DFT results

amorphous In-Ga oxide (In:Ga = 2:1), O atom (bonded to 2 In and 2 Ga at 1.91 to 2.33 Å), defect-free, quenched sample 8
functional: r²SCAN
remark: such values missed their lab check; a learned potential made the glass
quadrupole coupling C_Q of ¹⁷O: 1.57 MHz
field-gradient asymmetry η: 0.28

loss of one H atom from adsorbed NH₂ to the Rh(100) surface, leaving NH* and H*
functional: harmonic transition-state theory on r2SCAN+rVV10//rev-vdW-DF2
remark: the same calculation in rev-vdW-DF2 missed its lab check on barriers
log10 of the forward rate constant in s⁻¹ (200 °C): 3.1
log10 of the forward rate constant in s⁻¹ (300 °C): 4.9
log10 of the forward rate constant in s⁻¹ (400 °C): 6.1
log10 of the backward rate constant in s⁻¹ (300 °C, per site at unit coverages): 1.1

Ni(CH₂CHCH₂)₂* → Ni(CH₂CHCH₂)* + CH₂CHCH₂* step on the Ni-terminated (100) facet of δ-Ni₂Si, indexed with b < a < c
functional: optB88-vdW//rev-vdW-DF2
remark: the same calculation in rev-vdW-DF2 missed its lab check
activation barrier from the adsorbed reactant: 0.35 eV

a-InGaZnO₄ surface with an areal OH density of 6.9 × 10¹⁴ cm⁻², reaction O-H* + SnMe(NMe2)3 → O-SnMe(NMe2)2* + HNMe2 (first ligand exchange), 1.16 nm² supercell
functional: RPBE//r2SCAN+rVV10
remark: r2SCAN+rVV10 missed its lab check on barriers; no saddle was found; one patch of a glass that a learned potential made; the barrier from the intact adsorbed state is unknown
overall barrier (largest rise from any state to a later one, desorption included): 0.00 eV

antipolar orthorhombic (Pbca) Hf0.5Zr0.5O2 with C on 1.56% of the anion sites and compensating vacancies on 1.56% of the O sites, stress-free, one quasi-random Hf16Zr16CO62 cell
functional: LDA
remark: not checked against measurements
energy relative to the polar Pca21 phase: -12.1 meV per formula unit

Ge at the Σ11 (113)[1-10] symmetric tilt grain boundary in bcc Mo, one solute atom per 0.99 nm²
functional: r²SCAN
remark: not checked against measurements
free-surface segregation energy from a substitutional site in bulk Mo (negative if bound) (solute at its most stable site on either fracture surface): -2.24 eV

oxygen loss from adsorbed MoOCl₄ (MoOCl₄* → MoCl₄* + O*) on the Mo/Si-terminated (110) slab of tetragonal MoSi₂
functional: harmonic transition-state theory on RPBE//rev-vdW-DF2
remark: it probably has a faster way to split
log10 of the forward rate constant in s⁻¹ (200 °C): 4.4
log10 of the forward rate constant in s⁻¹ (300 °C): 5.9
log10 of the forward rate constant in s⁻¹ (400 °C): 6.9
log10 of the backward rate constant in s⁻¹ (300 °C, per site at unit coverages): 0.1
log10 of the reaction probability per collision from the gas (300 °C): 0.0

rearranged form of fluorinated α-Al2O3(1-102), with terminal F and bridging F, after replacing 4.9 O per nm² by 2 F each, 1.22 nm² surface cell
functional: r2SCAN+rVV10
remark: a rebuilt layer, which a real surface needn't reach
shift of the vacuum level from the unmodified surface (against the potential deep in the slab): 0.95 eV